{"formula": "α-cristobalite SiO2(101) with 4.9 single Si-OH groups per nm²", "case": "reaction O-HfI3* + H → O-HfI2* + HI (ligand's removal by a hydrogen atom; following O-H* + HfI4 → O-HfI3* + HI; the grafted Hf is bonded to one O and one OH of the surface), 1.63 nm² cell", "xc": "HSE06-D3(BJ)//r2SCAN+rVV10", "remark": "not checked against measurements; no saddle was found", "maximum uphill energy along the full pathway through desorption, from any state to any later one [eV]": 0.85}